DFT results

When a Ga atom (bonded to 4 O; 3.18 Å from the defect) at interstitial H (charge -1; as H on metal; nearest metals In at 1.9 Å, In at 2.0 Å, Ga at 2.8 Å, Ga at 3.2 Å and In at 3.4 Å) in amorphous In-Ga oxide (In:Ga = 3:1) is calculated with DFT (r2SCAN) (remark: such values missed their lab check; a learned potential made the glass; usually not the lowest form at this charge; the sign means little, as η is near 1), the ⁷¹Ga quadrupole coupling constant (C_Q) is -17.8 MHz and the EFG tensor asymmetry is 0.95.
We ran LAK on r²SCAN geometries on an O atom (bonded to 2 In, 1 Ga and 1 Zn; 2.93 Å from the defect) at an O vacancy holding two H (charge 0; as two H on metals; the missing O was bonded to 3 In; nearest metals In at 1.9 Å, In at 2.2 Å, In at 2.3 Å, Zn at 2.9 Å and Zn at 3.2 Å) in amorphous In-Ga-Zn oxide (In:Ga:Zn = 4:2:3) (remark: such values missed their lab check; a learned potential made the glass) and found that its NQCC C_Q for ¹⁷O is 2.43 MHz.
When the reaction Nb(CH3)2Cl* → Nb(CH3)2* + Cl* on Si-terminated NbSi2(10-12) is calculated with RPBE//rev-vdW-DF2 (remark: the surface itself rearranges), the ETS − EIS, with the adsorbed reactant as initial state is 0.59 eV.
We ran B3LYP-D4/C-PCM on the aqueous cleavage of the Sn-O bond of Sn(OH)3-OZn(OH)(H2O)2 (a cluster model of an oxide of In, Ga, Zn or Sn, such as IGZO or ITO) by water (3 further explicit waters, in pure water, hydrolysis) (remark: this method missed its lab check; the metal has fewer neighbors than in many solids, so may react far more easily than its film; the metal may hold too few waters; ωB97M-V's barriers on metals are below measured ones; forms with a further bridge, which can be much lower, were left out) and found that its free energy difference at 25 °C between the two points that fix the ωB97M-V barrier (upper minus lower) is 40.3 kJ/mol.
We ran DFT (r2SCAN) on the tetragonal (P42/nmc) phase of Hf0.5Zr0.5O2 doped with Al on 6.25% of cation sites, with 1.56% of the O sites vacant for charge compensation (clamped to the polar phase's (001) plane at -2% biaxial strain, in its own lowest orientation, one quasi-random Hf15Zr15Al2O63 cell) (remark: not checked against measurements) and found that its mean electronic dielectric constant is 4.80.
When an O atom (bonded to 1 Ga and 2 Zn at 1.79 to 2.01 Å) in In-Ga-Zn oxide (amorphous, 1:3:2 metal atomic ratio) (defect-free, quenched sample 1) is calculated with HSE06 on r²SCAN geometries (remark: such values missed their lab check; a learned potential made the glass), the NQCC C_Q for ¹⁷O is 3.65 MHz.
When H_i near the a-SiO2/a-InGaZnO4 interface (0.6 Å into the amorphous SiO2 from interface 2, bonded to 1 O at charge +1, bonded to 1 In + 1 Zn at charge -1) is calculated with hybrid DFT (HSE06) (remark: one site in one model; its depth differs with its charge), the total spin magnetization in charge state -1 is 0.00 μ_B, the shortest interatomic distance from the H atom to a bonded neighbour, Zn, charge state -1 is 1.582 Å and the IAO charge of the H atom, charge state -1 is -0.41 e.
When substrate-free 1L 1T-HfS2 containing an intralayer Hf interstitial is calculated with r²SCAN+rVV10 with spin–orbit coupling (remark: such values missed their lab check), the transition level ε(+1/+2) measured from the VBM is 0.92 eV, the transition level ε(+1/+2) measured down from the CBM is 0.65 eV and the absolute (+2/+1) transition level (vacuum level = 0) is -5.72 eV.
We ran rev-vdW-DF2//r²SCAN+rVV10 on SiHCl3 adsorbed on bare amorphous InGaZnO4 (coverage 0.86 per nm², reacted: split into SiHCl2 (on O and Zn) and Cl (on Ga), 1 Si-Cl bond opened) (remark: not checked against measurements; one small patch, and a learned potential made the glass; other products may be lower) and found that its reactive chemisorption energy, gas-phase reference (negative = exothermic) is -2.66 eV.
When the reaction Ta(N(CH3)2)2(NH2)* → Ta(N(CH3)2)2(NH)* + H* on N-terminated ε-TaN(10-11) is calculated with RPBE//rev-vdW-DF2, the ETS − EIS, with the adsorbed reactant as initial state is 1.03 eV.
We ran r²SCAN+rVV10 on a cluster of 6 Ag atoms on a MoS2 monolayer (lowest flat-lying form) (remark: the flat form isn't level) and found that its shortest Ag-Ag bond length in the cluster is 2.67 Å, its shortest interatomic distance to S in the surface is 2.52 Å, its total Bader charge of the cluster is 0.43 e, its Hirshfeld net spin population N↑ − N↓ of the cluster is 0.0 μ_B and its E_adh (vs. isolated cluster at its as-adsorbed geometry, positive if bound) is 2.36 eV.
When tetrakis(dimethylamido)hafnium adsorbed on a full inhibitor layer of aniline (bound by aniline + OH* → C6H6N* + H2O; 2.7 per nm²), less one molecule per cell, on amorphous TiO2 with 4.1 OH/nm² (1.46 nm² cell, gas at 10 Pa) is calculated with transition-state theory on rev-vdW-DF2//r²SCAN+rVV10 (remark: not checked against measurements; one patch of a glass that a learned potential made; with estimated vibrations), the common logarithm of the fraction of sites occupied by the intact molecule at equilibrium at 250 °C, disregarding reactions is -1.0.
We ran rev-vdW-DF2 on the reaction ring-C6* → chain-C6* on Al-terminated γ-TiAl(110) (chain-C6: a chain of bare carbon atoms, ring-C6: a ring of bare carbon atoms) (remark: the surface itself rearranges) and found that its TS bond distance of the cleaving C–C bond is 1.98 Å, its abs(ν_imag) at the TS, rigid slab is 411 cm⁻¹, its net Bader charge on the adsorbate in the activated complex is -4.34 e and its ZPE correction to the forward barrier is -0.05 eV.
When tetragonal MoSi2(110)/TiN(111) CSL heterointerface (Ti-terminated TiN) with interstitial B (most stable interstitial site, one solute atom per 0.71 nm², matched at 4:9 surface cells, rotated by 0.1°, TiN strained by 0.9% and 0.6%) is calculated with DFT (r2SCAN) (remark: not checked against measurements; an idealized interface, with no sites tried inside the TiN), the segregation energy, E_seg, with the solute at an interstitial site in bulk MoSi2 as reference (negative for attraction) is -1.91 eV.
When a Zn atom (bonded to 4 O at 1.84 to 2.00 Å) in In-Ga-Zn oxide (amorphous, 2:3:1 metal atomic ratio) (defect-free, quenched sample 2) is calculated with DFT (r2SCAN) (remark: such values missed their lab check; a learned potential made the glass), the QCC C_Q for Zn-67 is -23.8 MHz and the EFG tensor asymmetry is 0.46.
When a missing Si atom (v_Si) in 4H-SiC (4H polytype, charge -4, on the Si site with 4 C at 1.88 to 1.89 Å, atom: Si with 4 C at 1.77 to 1.92 Å, 3.0 Å from the defect) is calculated with DFT (r2SCAN), the net Bader charge on Si in the ground state is 2.73 e and the Bader charge difference Δq of Si (defective minus pristine crystal) is 0.00 e.
When tetrakis(dimethylamido)hafnium adsorbed on a full inhibitor layer of ethanol (bound by EtOH → C2H5O* + ½ H2; 5.7 per nm²), less one molecule per cell, on clean Ru(0001) (1.57 nm² cell, gas at 10 Pa) is calculated with transition-state theory on optB88-vdW//r²SCAN+rVV10 (remark: not checked against measurements; the inhibitors move aside, over an unknown barrier; with estimated vibrations), the common logarithm of the fraction of sites occupied by the intact molecule at equilibrium at 250 °C, disregarding reactions is -9.8.
When an I atom (in HHfI2O; bonded to Hf, and to Hf of the surface; accepting an H bond from O) of the adsorbed product of the step O-HfI3* + H2O → O-HfI2(OH)* + HI (earlier: HfI4 binds at O-H and loses I as HI) on hydroxylated monoclinic HfO2(-111), with 2.3 terminal OH and 2.3 bridging OH per nm² (coverage 0.76 per nm²) is calculated with HSE06 ΔSCF on r²SCAN+rVV10 geometries (remark: its lab check passed, but had no case like this; the product may have lower forms), the I 3d5/2 BE (vs. E_vac of the adsorbate-free surface, one-point calibration to experiment) is 624.30 eV.
We ran r²SCAN+rVV10//rev-vdW-DF2 on Al(CH2CHCH2)(CH3)2 adsorbed on Al/Ni-terminated NiAl(110) (remark: the same calculation in rev-vdW-DF2 missed its lab check) and found that its adsorption energy ΔE_ads (exothermic negative) is -1.61 eV and its formation energy relative to Al(s), CH4(g) and H2(g) is 3.43 eV.
When an O atom (bonded to 3 In and 1 Ga; to 2 In and 1 Ga without the defect; 2.76 Å from the defect) at interstitial H (charge -1; as H on metal; nearest metals In at 1.9 Å, In at 2.0 Å, Ga at 3.2 Å, Ga at 3.3 Å and In at 3.3 Å) in In-Ga-Zn oxide (amorphous, 2:1:1 metal atomic ratio) is calculated with LAK on r²SCAN geometries (remark: such values missed their lab check; a learned potential made the glass; usually not the lowest form at this charge), the NQCC C_Q for ¹⁷O is 2.98 MHz.
When gaseous AgBr (name: silver monobromide) is calculated with PBE0-D3(BJ)//ωB97X-D3(BJ) (remark: not checked against measurements), the EA (vertical) is 1.47 eV, the adiabatic EA is 1.57 eV and the anion VDE is 1.67 eV.
When NH2⁻ formation from InCl2(NH2) by gas-phase DEA with loss of neutral InCl2 is calculated with ωB97M-V//ωB97X-D3(BJ) (remark: not checked against measurements), the thermochemical reaction threshold ΔE(0 K) is 2.28 eV.
We ran harmonic transition-state theory on RPBE//rev-vdW-DF2 on the reaction Zn(iPr-amd)(C2H5)* → Zn(C2H5)* + iPr-amd* on Co(0001) (iPr-amd: N,N'-diisopropylacetamidinate) (remark: the reactant is unbound in this method, so this means little) and found that its log10 of the rate constant of the forward reaction in s⁻¹ at 200 °C is 7.5, its log10 of the rate constant of the forward reaction in s⁻¹ at 300 °C is 8.3 and its log10 of the rate constant of the forward reaction in s⁻¹ at 400 °C is 8.8.
We ran transition-state theory with Eckart tunneling on r²SCAN-D4//ωB97X-D3(BJ) on gas-phase silyl group transfer between AlF3 and SiH2Cl2 producing Al(SiHCl2)F2 and HF (remark: not checked against measurements) and found that its log10 of the high-pressure-limit rate constant (cm³ molecule⁻¹ s⁻¹) at 100 °C is -35.5, its log10 of the high-pressure-limit rate constant (cm³ molecule⁻¹ s⁻¹) at 200 °C is -30.8, its log10 of the high-pressure-limit rate constant (cm³ molecule⁻¹ s⁻¹) at 300 °C is -27.8 and its log10 of the high-pressure-limit rate constant (cm³ molecule⁻¹ s⁻¹) at 400 °C is -25.6.
We ran hybrid DFT (HSE06) on a vacancy of Ga next to interstitial H in β-Ga2O3 in C2/m (in its lowest form at each charge) (remark: the supercell may bias an open shell's anisotropy; not checked against measurements) and found that its minimum eigenvalue of the elastic dipole tensor P(q = -1), electron chemical potential at the VBM (positive for a defect that expands the host) is -11.6 eV, its middle eigenvalue of the elastic dipole tensor, charge state -1, EF at the valence band maximum (positive for lattice expansion) is -4.0 eV and its most positive principal value of the elastic dipole tensor for charge state -1, Fermi level pinned at the VBM (positive for an expansive defect) is 6.5 eV.
When the reactant complex of the gas-phase oxidative addition RhCp + HCl → RhHCpCl (triplet) is calculated with ωB97X-D3(BJ), the r(Cl–H) of the scissile bond is 1.28 Å, the MBO of the Cl–H bond that breaks in the reaction is 0.95, the d(Rh–Cl) for the bond formed by the reaction is 2.47 Å, the Mayer bond order of the Rh–Cl bond formed in the reaction is 0.36, the d(Rh–H) for the bond formed by the reaction is 2.96 Å and the Mayer bond order of the Rh–H bond formed in the reaction is 0.00.
We ran RPBE + harmonic transition-state theory on rescaled rev-vdW-DF2 geometries and vibrations on boron diffusion from below toward the Pt(111) surface (2.1 B atoms/nm², from its most stable site up to 2.15 Å deep to that on the surface) (remark: not checked against measurements) and found that its lg(k/s⁻¹) at 200 °C is 7.1, its lg(k/s⁻¹) at 300 °C is 8.2 and its lg(k/s⁻¹) at 400 °C is 9.0.
When P21/c HfO2 with 12.5% of the cations replaced by Sc, charge-balanced by O vacancies at 3.12% site concentration (clamped to the polar phase's (001) plane at +2% biaxial strain, in its own lowest orientation, one quasi-random Hf28Sc4O62 cell) is calculated with DFT (LDA) (remark: not checked against measurements), the shortest edge length of the pseudo-cubic unit cell is 5.077 Å, the intermediate-length cell edge in the pseudocubic setting is 5.086 Å and the longest pseudocubic lattice parameter is 5.257 Å.
We ran HSE06 on r²SCAN+rVV10 geometries on polar orthorhombic (Pca21) ZrO2 with Si on 6.25% of the cation sites (clamped to the polar phase's (001) plane at +1% biaxial strain, in its own lowest orientation, one quasi-random Zr30Si2O64 cell) (remark: not checked against measurements; the best-oriented polar phase is strongly distorted) and found that its relative phase energy with the monoclinic film taken as zero is 59.5 meV per formula unit.
When antipolar orthorhombic (Pbca) HfO2 with Si on 12.5% of the cation sites, with the dopants filling adjacent cation planes in turn, normal to the polar phase's b axis (stress-free, Hf28Si4O64 cell) is calculated with r²SCAN+rVV10, the mean Bader charge on Si atoms is 3.29 e, the mean Bader charge on Hf atoms is 2.73 e and the mean Bader charge on O atoms is -1.40 e.
We ran DFT (r2SCAN) on Al,Ti-codoped t-Hf0.5Zr0.5O2 (P42/nmc) with 12.5% Al and 6.25% Ti on the cation sublattice and 3.12% of O sites vacant for charge compensation (stress-free, one quasi-random Hf13Zr13Al4Ti2O62 cell) (remark: the same calculation in r2SCAN+rVV10 missed its lab check; the tetragonal cell is distorted, and is tetragonal only on average) and found that its mean static relative permittivity at constant strain is 30.2, its lowest principal clamped static permittivity ε^S is 18.4, its intermediate principal component of the static permittivity tensor (clamped) is 33.0 and its ε_max^S (static, largest principal value) is 39.3.
When Al,Y-codoped t-ZrO2 (P42/nmc) with 6.25% Al and 6.25% Y on the cation sublattice and 3.12% of O sites vacant for charge compensation (stress-free, one quasi-random Zr28Al2Y2O62 cell) is calculated with HSE06 on r²SCAN+rVV10 geometries (remark: the same calculation in r2SCAN+rVV10 missed its lab check; a more distorted form of the stress-free polar phase is lower), the E − E_Pca2_1 is -48.3 meV per formula unit.